Simulation summary

Formula & Case & Method & Isotropic ¹⁷O hyperfine constant A_iso [MHz] & Electron–nuclear dipolar coupling constant T for ¹⁷O (A∥ = A_iso + 2T) [MHz] & Oxygen-17 quadrupole coupling constant (QCC) [MHz] & ηQ & Integrated spin magnetization in the atom's Voronoi volume [electrons] & Local p-channel spin population (PAW-sphere projection) [electrons] \\
\hline
α-quartz SiO2 & N–Hf complex (N_O–Hf_Si), charge +2, spin 1/2, about C1 symmetry, nucleus: O with 2 Si at 1.58 to 1.61 Å, 3.46 Å from the atom with the most spin & HSE06 & -1.85 & -2.54 & -5.20 & 0.24 & 0.012 & 0.011 \\